crystal  space group  functional  result
F3HMg  P21/m  r2SCAN+rVV10  electron mass within layers 0.55 m_e; electron density of states mass 0.56 m_e; effective density of conduction states at 300 K 1.1e+19 per cm³; distance to the next conduction band 3.10 eV; hole mass 4.7 m_e; hole mass within layers 16 m_e
BLa3N2O3  Pnma  r2SCAN shifted to the HSE06 gap  refractive index at long wavelengths 2.23; electronic permittivity 4.97; refractive index at 589 nm 2.31; birefringence at long wavelengths 0.065; birefringence at 589 nm 0.092; onset of direct absorption at 1 per μm 3.17 eV
Mg3Pd2AuIn3  P-62m  r2SCAN  unscreened plasma energy of free electrons 5.24 eV; least unscreened plasma energy over polarisations 5.18 eV; lowest plasmon 11.26 eV; plasmonic quality −ε1/ε2 at 633 nm 0.62; sunlight absorbed by an opaque piece 31 %; daylight through a 10 nm film 23 %
CsTlPo2  I4/mcm  r2SCAN+rVV10  field gradient Vzz (Po) -108 ×10²¹ V/m²; field gradient's asymmetry (Po) 0.29
AlMg4Pd5  P4/mmm  r2SCAN  states at the Fermi level 0.31 per eV per atom
Au2GeSrZn  Imm2  r2SCAN  unscreened plasma energy of free electrons 4.95 eV; least unscreened plasma energy over polarisations 4.25 eV; lowest plasmon 11.45 eV; sunlight absorbed by an opaque piece 41 %; daylight through a 10 nm film 19 %; width of hyperbolic range 0.00 eV
CdPu2S6Tl3  C2/m  r2SCAN+rVV10  electron density of states mass 8.8 m_e; effective density of conduction states at 300 K 6.5e+20 per cm³; distance to the next conduction band of its spin 0.00 eV; hole mass 44 m_e; hole density of states mass 11 m_e; effective density of valence states at 300 K 8.9e+20 per cm³
BaAlPaO5  C2/c  r2SCAN shifted to the HSE06 gap  refractive index at 589 nm (at 16° from a) 1.83; refractive index at 589 nm (along b) 1.86; refractive index at 589 nm (at 39° from c) 1.87